Simulation summary

ISbSe2Zn (C2/m), with the lattice vectors of CdSbSe2I
functional: DFT-HSE06
mean distance to the nearest neighbour: 2.612 Å
mean distance from the Zn site to its 6 nearest neighbours: 2.827 Å

Ag5Li3 (P4/mmm), -0.5% biaxial strain in the (110) plane
functional: v2-sregTM
theoretical band gap: 0.00 eV

F6NiPd (R-3), magnetic configuration: parallel
functional: DFT (LDA)
net magnetic moment: 0.25 μB/atom
experiment: F6NiPd (LiSbF6 type, R-3): saturation moment per atom 0.177 μB (4.2 K, magnetization vs 1/H)

AlBa2Ni (R3m), with the lattice vectors of Ba2IrAl
functional: DFT-PBEsol
elastic constant C44: 2.98 GPa

Cr3Ni (Pm-3n)
functional: r2SCAN+rVV10
volume: 10.9 Å³/atom

CF4 (Fdd2)
functional: rev-vdW-DF2
density: 2.234 g/cm³
mean distance to the nearest neighbour: 1.342 Å

Pb3Se5Sn2 (I4/mmm), biaxial ε∥ = -0.5%, (001) plane
functional: vdW-DF
remark: doubtful: so small a gap may close between the k-points
theoretical band gap: 0.08 eV

AlGaIn2N4 (Amm2), ε_[100] = +0.5%, uniaxial
functional: revTPSS
volume: 13.3 Å³/atom

Ga7InSSe7 (P3m1), at p = 6 GPa
functional: DFT (LDA)
mean electron effective mass: 0.33 m_e

PdSi2Ta2 (P4/mbm)
functional: DFT-r2SCAN
density of states within about 0.2 eV of the Fermi level: 0.487 states/eV per atom

LiSe2Sm (R-3m)
functional: DFT-PBEsol
theoretical band gap: 0.00 eV

AlC2STi4 (P-6m2)
functional: PET-OMAD-S (machine-learned potential)
shear modulus (Hill average): 111.1 GPa
Young's modulus (Hill average): 266.6 GPa
elastic constant C11: 293.1 GPa
elastic constant C12: 77.66 GPa
elastic constant C13: 81.54 GPa
elastic constant C33: 268.2 GPa